We ran PET-OMat-S+D3(BJ) (machine-learned potential) on trigonal indium gallium aluminum phosphide In₃Ga₂AlP₆ in P3m1 and found that its elastic constant C44 is 31.06 GPa, its Poisson's ratio (Hill average) is 0.281, its Vickers hardness (empirical estimate) is 5.557 GPa, its longitudinal speed of sound in a polycrystal is 5.351 km/s, its transverse speed of sound in a polycrystal is 2.952 km/s and its elastic Debye temperature is 345.2 K.